{"formula": "Hf₂PtSe₄Te₂", "case": "neutral antisite Pt on the Se sublattice (Pt_Se) (site 3 of 4) in a sheet, 27-atom supercell, elemental reference states", "xc": "r2SCAN+rVV10+SOC", "remark": "doubtful: it includes the strain energy of another functional's geometry", "ΔEf [eV]": 2.01}
{"formula": "ordered Ba₀.₅Ca₀.₅Au", "sg": "Fm3̄m, cubic", "case": "neutral antisite Ca on the Au sublattice (Ca_Au), 32-atom supercell, elemental reference states", "xc": "GGA-PBEsol", "ΔEf [eV]": 1.50}
{"formula": "TiTaCo₂Al₄", "sg": "P4mm, tetragonal", "xc": "LDA", "D(E) averaged from about 0.4 eV below to about 0.4 eV above EF [states/eV per atom]": 0.696}
{"formula": "NbWTe₄", "sg": "P3̄m1, trigonal", "case": "Bi at the W position (Bi_W), 1 in every 6 substituted", "xc": "vdW-DF-cx", "D(E) averaged from about 0.4 eV below to about 0.4 eV above EF [states/eV per atom]": 0.599}
{"formula": "YBiO₄", "sg": "P2/c, monoclinic", "xc": "GGA-PBEsol", "heat of formation [eV/atom]": -2.09}
{"formula": "YWO4", "sg": "Cmmm", "xc": "GGA-PBEsol", "incompressibility [GPa]": 193}
{"formula": "Rb₂CaCl₂I₂", "sg": "I4/mmm, tetragonal", "case": "(1 0 0) face, 5.3 Å thick film", "xc": "GGA-PBEsol", "E_surf [J/m²]": 0.17}
{"formula": "La₂YIn₃Te₆", "sg": "C2/m, monoclinic", "case": "(0 1 0) face, 20.0 Å thick film", "xc": "HSE", "calculated band-gap energy [eV]": 0.81}
{"formula": "Bi2OSF2", "sg": "Pmc21", "xc": "LDA", "calculated band-gap energy [eV]": 2.25}
{"formula": "Sc5SbP3Se", "sg": "Cm", "xc": "PET-OMat-S (machine-learned potential)", "incompressibility [GPa]": 83}
{"formula": "MgCd₆ZnSe₈", "sg": "I4̄m2, tetragonal", "case": "S at the Se position (S_Se) (next to 3 Cd and 1 Mg), 1 in every 16 substituted", "xc": "GGA-PBEsol", "substitution energy [eV]": -0.23}
{"formula": "Th2Pd2In", "sg": "P4/mbm", "case": "(100) surface, 3.9 Å film", "xc": "HSE03", "D(E) averaged from about 0.2 eV below to about 0.2 eV above EF [states/eV per atom]": 1.082}
{"formula": "IrS₂O₈", "sg": "C2/m, monoclinic", "case": "N at the O position (N_O) (site 1 of 3), 1 in every 24 substituted", "xc": "LDA", "remark": "doubtful: the moment doesn't fit the electron count, so bands are partly filled on this k-mesh", "total spin moment per cell [μB]": 1.825, "largest local spin magnetic moment μ_spin [μB]": 0.421}
{"formula": "VW", "case": "(100) surface slab, thickness ≈ 8 Å", "xc": "r²SCAN", "remark": "doubtful", "magnetic moment per atom [μB/atom]": 0.45}
{"formula": "NbVI₆", "sg": "P3̄1m, trigonal", "case": "neutral I interstitial (Iᵢ), simulation box of 24 atoms", "xc": "r2SCAN+D3(BJ)", "largest displacement of a host atom [Å]": 0.388}
{"formula": "In2PAs", "sg": "Pmc21", "case": "(010) surface, 7.3 Å film", "xc": "GGA-PBEsol", "electron affinity [eV]": 4.03}